Formula & Case & Method & Remark & Result \\
\hline
Si–O bond cleavage in Si(OSiH₃)₂Cl-OSiH₃ (a cluster model of SiO₂) by HF in aqueous solution & 3 additional explicit water molecules, 1 M etchant, associative mechanism & ωB97M-V/C-PCM//B3LYP-D4 & this method missed its lab check; the change with temperature is unreliable & decadic logarithm of the Eyring–Polanyi rate per bond in s⁻¹ at 80 °C with etchant at 1 mol dm⁻³ 2.1 \\
aqueous WO₂(OH)-OWO₂OH + OH⁻ reaction (W–O cleavage, WO₃ cluster model) & microsolvated by 4 additional H2O, c(etchant) = 1 mol/L, bond hydrolysis & ωB97M-V/C-PCM//B3LYP-D4 & this method missed its lab check; the change with temperature is unreliable; the metal has fewer neighbors than in many solids, so may react far more easily than its film; the metal may hold too few waters; ωB97M-V's barriers on metals are below measured ones; forms with a further bridge, which can be much lower, were left out & decadic logarithm of the Eyring–Polanyi rate per bond in s⁻¹ at 80 °C with etchant at 1 mol dm⁻³ 3.8 \\
rupture of the Al–O linkage of Al(OH)₂(H₂O)–OSi(OH)₃ (a molecular model of aluminum silicate) on reaction with H₃PO₄ in water & with 3 extra explicit water molecules and 1 M etchant, route where the new group first attaches to the metal & ωB97M-V/C-PCM//B3LYP-D4 & this method missed its lab check; the change with temperature is unreliable; the metal has fewer neighbors than in many solids, so may react far more easily than its film; the metal may hold too few waters; ωB97M-V's barriers on metals are below measured ones; forms with a further bridge, which can be much lower, were left out & decadic logarithm of the Eyring–Polanyi rate per bond in s⁻¹ at 80 °C with etchant at 1 mol dm⁻³ 5.4; decadic logarithm of the Eyring–Polanyi rate per bond in s⁻¹ at 160 °C with etchant at 1 mol dm⁻³ 6.7 \\
reaction Si(SiH₃)F₂-SiH₃ + HF (Si-Si cleavage, aqueous, Si cluster model) & 1 further explicit water, etchant at 1 mol/L, direct path with no adduct & DLPNO-CCSD(T)/CBS//B3LYP-D4 plus ωB97M-V/SMD solvation & this method missed its lab check; the change with temperature is unreliable & decadic logarithm of the Eyring–Polanyi rate per bond in s⁻¹ at 80 °C with etchant at 1 mol dm⁻³ -7.5 \\
Si–N bond cleavage by OH⁻ at Si(OH)₂-NH in the Si(OH)₂NH(SiH₂NH)₃ ring (silicon nitride cluster model) in aqueous solution & 3 additional explicit water molecules, 1 M etchant, associative mechanism & ωB97M-V/C-PCM//B3LYP-D4 & this method missed its lab check; the change with temperature is unreliable; ωB97M-V's Si-N barriers are far below those from measured etch rates & decadic logarithm of the Eyring–Polanyi rate per bond in s⁻¹ at 80 °C with etchant at 1 mol dm⁻³ 2.4 \\
acidic hydrolysis of Si(OSiH₃)₃-NHSiH₃ (a SiON cluster model) at the Si-N bond by H₃O⁺ in aqueous solution & 3 additional explicit water molecules, 1 M etchant, associative mechanism & ωB97M-V/C-PCM//B3LYP-D4 & this method missed its lab check; the change with temperature is unreliable; ωB97M-V's Si-N barriers are far below those from measured etch rates & decadic logarithm of the Eyring–Polanyi rate per bond in s⁻¹ at 80 °C with etchant at 1 mol dm⁻³ 3.2; decadic logarithm of the Eyring–Polanyi rate per bond in s⁻¹ at 160 °C with etchant at 1 mol dm⁻³ 3.1 \\
aq. HO₂⁻ oxidation of SiH₂F-GeH₃ (Si-Ge bond, cluster model for SiGe) & 3 more waters included explicitly, 1 mol dm⁻³ etchant, oxidation proceeds stepwise & r2SCAN-D4/SMD//B3LYP-D4 & this method missed its lab check; the change with temperature is unreliable; another path, with a much lower barrier, may be taken instead; ωB97M-V's barriers for Ge and SiGe are far above those from measured etch rates & decadic logarithm of the Eyring–Polanyi rate per bond in s⁻¹ at 80 °C with etchant at 1 mol dm⁻³ 8.3 \\
aqueous cleavage of the In-O bond of In(OH)2(H2O)-OZn(OH)(H2O)2 (a cluster model of an oxide of In, Ga, Zn or Sn, such as IGZO or ITO) by water & hydrolysis in pure H₂O, 3 explicit waters in addition to the reactants & ωB97M-V/C-PCM//B3LYP-D4 & this method missed its lab check; the change with temperature is unreliable; the metal has fewer neighbors than in many solids, so may react far more easily than its film; the metal may hold too few waters; ωB97M-V's barriers on metals are below measured ones; forms with a further bridge, which can be much lower, were left out & common logarithm of the transition-state theory (TST) rate per bond per second in pure water at 80 °C 5.8; common logarithm of the transition-state theory (TST) rate per bond per second in pure water at 160 °C 7.1 \\
Si–O bond cleavage in Si(OH)₃-OSi(OH)₃ (a cluster model of SiO₂) by F⁻ in aqueous solution & 1 further explicit water, etchant at 1 mol/L, associative path & LC-ωPBE-D3(BJ)/SMD//B3LYP-D4 & this method missed its lab check; the change with temperature is unreliable; with so few waters the separated reactants lie too high, so the etchant seems too reactive & decadic logarithm of the Eyring–Polanyi rate per bond in s⁻¹ at 80 °C with etchant at 1 mol dm⁻³ 5.2 \\
aqueous Si–Ge oxidation reaction between H₂O₂ and the Si(SiH₃)₂(OH)–GeH₃ molecular cluster model of SiGe & 3 more waters included explicitly, 1 mol dm⁻³ etchant, oxidation proceeds stepwise & LC-ωPBE-D3(BJ)/SMD//B3LYP-D4 & this method missed its lab check; the change with temperature is unreliable; ωB97M-V's barriers for Ge and SiGe are far above those from measured etch rates & decadic logarithm of the Eyring–Polanyi rate per bond in s⁻¹ at 80 °C with etchant at 1 mol dm⁻³ -5.0 \\
aqueous cleavage of the Si-O bond of Si(OH)3-OH by OH⁻ & 3 additional explicit water molecules, 1 M etchant, associative mechanism & PBE0-D3(BJ)/SMD//B3LYP-D4 & this method missed its lab check; the change with temperature is unreliable & decadic logarithm of the Eyring–Polanyi rate per bond in s⁻¹ at 80 °C with etchant at 1 mol dm⁻³ 4.5 \\
Si–Ge bond cleavage in SiH₂F-GeH₃ (a cluster model of SiGe) by F⁻ in aqueous solution & 3 additional explicit water molecules, 1 M etchant, associative mechanism & DLPNO-CCSD(T)/CBS//B3LYP-D4 plus ωB97M-V/SMD solvation & this method missed its lab check; the change with temperature is unreliable; ωB97M-V's barriers for Ge and SiGe are far above those from measured etch rates & decadic logarithm of the Eyring–Polanyi rate per bond in s⁻¹ at 80 °C with etchant at 1 mol dm⁻³ 3.4 \\
aqueous cleavage of the Si-O bond of SiF3-OSi(CH3)3 (a cluster model of a silylated oxide or low-k film) by HF & 3 additional explicit water molecules, 1 M etchant, associative mechanism & LC-ωPBE-D3(BJ)/SMD//B3LYP-D4 & this method missed its lab check; the change with temperature is unreliable & decadic logarithm of the Eyring–Polanyi rate per bond in s⁻¹ at 80 °C with etchant at 1 mol dm⁻³ 4.5 \\
aqueous cleavage of the Hf-O bond of Hf(OH)3-OAl(OH)2(H2O) (a cluster model of doped or mixed HfO2) by H3PO4 & with 3 extra explicit water molecules and 1 M etchant, route where the new group first attaches to the metal & LC-ωPBE-D3(BJ)/SMD//B3LYP-D4 & this method missed its lab check; the change with temperature is unreliable; the metal has fewer neighbors than in many solids, so may react far more easily than its film; the metal may hold too few waters; ωB97M-V's barriers on metals are below measured ones; forms with a further bridge, which can be much lower, were left out & decadic logarithm of the Eyring–Polanyi rate per bond in s⁻¹ at 80 °C with etchant at 1 mol dm⁻³ 3.6; decadic logarithm of the Eyring–Polanyi rate per bond in s⁻¹ at 160 °C with etchant at 1 mol dm⁻³ 5.2 \\
aqueous cleavage of the Ge-Cl bond of Ge(OH)3-Cl by H2O2 (keeping its O-O bond) & 3 additional explicit water molecules, 1 M etchant, associative mechanism & r2SCAN-D4/SMD//B3LYP-D4 & this method missed its lab check; the change with temperature is unreliable & decadic logarithm of the Eyring–Polanyi rate per bond in s⁻¹ at 80 °C with etchant at 1 mol dm⁻³ 6.0 \\
aqueous Ge–Si oxidation reaction between H₂O₂ and the Ge(OH)₃–SiH₃ molecular cluster model of SiGe & 3 more waters included explicitly, 1 mol dm⁻³ etchant, oxidation proceeds stepwise & ωB97M-V/C-PCM//B3LYP-D4 & this method missed its lab check; the change with temperature is unreliable; ωB97M-V's barriers for Ge and SiGe are far above those from measured etch rates & decadic logarithm of the Eyring–Polanyi rate per bond in s⁻¹ at 80 °C with etchant at 1 mol dm⁻³ -2.4 \\